First-principles data

compound, symmetry, case, theory, result, observed
Ni2CoTiSi4, Pm, -, DFT (PBEsol), lattice parameter along the a axis 5.630 Å; b-axis lattice constant 2.862 Å; lattice parameter c 6.214 Å; density 5.581 g/cc; ⟨dNN⟩ 2.337 Å; lattice angle β of the conventional cell 90.72 degrees, -
AlB5As6, Pm, +2% biaxial strain in the (100) plane, rev-vdW-DF2, lattice parameter along the a axis 6.066 Å; b-axis lattice constant 3.561 Å; lattice parameter c 8.807 Å; density 4.631 g/cc; ⟨dNN⟩ 2.132 Å; shortest bond length from As to its first coordination sphere 2.062 Å, -
TaAlO4, Cmc21, -1.5% uniaxial strain along [001], DFT (PBE), lattice parameter along the a axis 3.644 Å; b-axis lattice constant 16.16 Å; lattice parameter c 4.950 Å; density 6.199 g/cc; ⟨dNN⟩ 1.848 Å; shortest bond length from O to its first coordination sphere 1.806 Å, "unstrained TaAlO4 (alumotantite, Pbcn): density 7.47 g/cm³"
ReMo3S8, P-6m2, at 1 GPa, PBE+D3(BJ), lattice parameter along the a axis 3.135 Å; lattice parameter c 23.70 Å; density 6.015 g/cc; ⟨dNN⟩ 2.395 Å; shortest bond length from Re to its first coordination sphere 2.394 Å; distance from Re to its farthest first-shell neighbor 2.394 Å, -
TlCu2Se2O10, C2/m, -1.5% biaxial strain in the (001) plane, DFT (PBEsol), lattice parameter along the a axis 9.315 Å; b-axis lattice constant 5.981 Å; lattice parameter c 8.854 Å; density 4.899 g/cc; ⟨dNN⟩ 1.774 Å; shortest bond length from O to its first coordination sphere 1.624 Å, -
rutile MnF2, -, -, DFT (PBEsol), lattice parameter along the a axis 4.854 Å; lattice parameter c 3.273 Å; density 4.003 g/cc; ⟨dNN⟩ 2.080 Å, "a = 4.87, c = 3.31 Å (tetragonal), density 3980 kg/m³ (tetragonal, 298 K)"
Pb2ZrNbO6, P4/mmm, at 9 GPa, DFT (PBE), lattice parameter along the a axis 4.069 Å; lattice parameter c 8.145 Å; density 8.554 g/cc; ⟨dNN⟩ 2.188 Å, -
ordered Ta0.25Nb0.75P, Pmm2, -, DFT (PBEsol), lattice parameter along the a axis 3.314 Å; b-axis lattice constant 3.320 Å; lattice parameter c 11.29 Å; density 7.801 g/cc; ⟨dNN⟩ 2.516 Å, -